First-principles data

Crystal; Space group; Case; Functional; Result
alpha-WP₂; -; -1.5% uniaxial strain along [100]; DFT-PBEsol; "longest distance from P to its first shell of neighbours 2.748 Å; mean transverse strain 0.344 %"
beta-ZnP₂O₆; -; +1% uniaxial strain along [010]; DFT-PBEsol; "longest distance from P to its first shell of neighbours 1.614 Å; mean transverse strain -0.208 %"
Ga₃AlIn₄N₇P; Pm; +3% biaxial strain in the (001) plane; DFT-PBE; "longest distance from P to its first shell of neighbours 2.494 Å; strain normal to the (001) plane -2.303 %"
TaNb2P3; Fdd2; -; DFT (r2SCAN); longest distance from P to its first shell of neighbours 2.543 Å
AuCdP₃; C2/m; -3% biaxial strain in the (010) plane; DFT-PBEsol; "longest distance from P to its first shell of neighbours 2.576 Å; strain normal to the (010) plane 2.322 %"
Ca₃PSb; Pmm2; -0.75% biaxial strain in the (010) plane; DFT-PBEsol; "longest distance from P to its first shell of neighbours 2.887 Å; strain normal to the (010) plane 0.448 %"
ordered In₀.₅Ga₀.₅P₀.₅Sb₀.₅; Pmm2; -; DFT-PBEsol; longest distance from P to its first shell of neighbours 2.569 Å
Nb₃AsP₂; Cm; +1.5% biaxial strain in the (001) plane; DFT-PBE; "longest distance from P to its first shell of neighbours 2.595 Å; strain normal to the (001) plane -1.191 %"
AgMgP; Pnma; -1.5% biaxial strain in the (001) plane; DFT-PBE; "longest distance from P to its first shell of neighbours 2.950 Å; strain normal to the (001) plane 1.490 %"
InAlPAs; Pm; -1.5% uniaxial strain along [010]; DFT (r2SCAN); "longest distance from P to its first shell of neighbours 2.574 Å; mean transverse strain 0.385 %"
CsH2PO4; P21; -2.4% biaxial strain in the (001) plane; DFT-PBEsol; "longest distance from P to its first shell of neighbours 1.569 Å; strain normal to the (001) plane 2.498 %"
PAsO₄; Pnma; -2% biaxial strain in the (100) plane; r2SCAN+D3(BJ); "longest distance from P to its first shell of neighbours 1.564 Å; strain normal to the (100) plane 1.861 %"
CsCrP2Se7; C2; -0.5% uniaxial strain along [100]; DFT-PBE; "longest distance from P to its first shell of neighbours 2.325 Å; mean transverse strain 0.156 %"
PbBaPI; Pmm2; at 2 GPa; DFT-PBE; "longest distance from P to its first shell of neighbours 3.016 Å; change in volume -10.05 %"
Ni₂CoCu₃P₃; Amm2; -1% biaxial strain in the (010) plane; DFT-PBE; longest distance from P to its first shell of neighbours 2.519 Å
ordered In₀.₂₅Ga₀.₇₅P₀.₇₅Sb₀.₂₅; Pmm2; +2.4% uniaxial strain along [100]; DFT-PBE; "longest distance from P to its first shell of neighbours 2.586 Å; mean transverse strain -0.514 %"
AlGaIn₄P₆; Cm; +3% uniaxial strain along [100]; DFT-PBEsol; "longest distance from P to its first shell of neighbours 2.548 Å; mean transverse strain -0.976 %"
Ga₆P₅As; Pmm2; -; DFT-PBE; longest distance from P to its first shell of neighbours 2.396 Å
ordered Zr₂AlSb₀.₅P₀.₅; Pm; +1.5% biaxial strain in the (001) plane; DFT-PBEsol; "longest distance from P to its first shell of neighbours 2.980 Å; strain normal to the (001) plane -1.534 %"
Al4PAs2Sb; Pm; -1.5% biaxial strain in the (010) plane; DFT-PBEsol; "longest distance from P to its first shell of neighbours 2.401 Å; strain normal to the (010) plane 1.114 %"
Ge2SbPO; Cm; -1.5% biaxial strain in the (100) plane; DFT-PBEsol; "longest distance from P to its first shell of neighbours 2.369 Å; strain normal to the (100) plane 0.776 %"
NbPSe; Immm; +1% uniaxial strain along [010]; DFT-PBEsol; "longest distance from P to its first shell of neighbours 2.576 Å; mean transverse strain -0.276 %"
Al₂B₄N₅P; Cm; +1.6% biaxial strain in the (001) plane; rev-vdW-DF2; "longest distance from P to its first shell of neighbours 1.969 Å; strain normal to the (001) plane -3.968 %"
orthorhombic MnP; Pnma; -1.5% uniaxial strain along [010]; DFT-PBE; "longest distance from P to its first shell of neighbours 2.608 Å; mean transverse strain 0.318 %"